Computed values

| crystal | symmetry | functional | unscreened plasma energy of free electrons [eV] | least unscreened plasma energy over polarisations [eV] | lowest plasmon [eV] | sunlight absorbed by an opaque piece [%] | daylight through a 10 nm film [%] | width of hyperbolic range [eV] |
|---|---|---|---|---|---|---|---|---|
| Ti6MoRu5 | Immm | r²SCAN | 5.12 | 4.98 | 10.93 | 41 | 9 | 0.00 |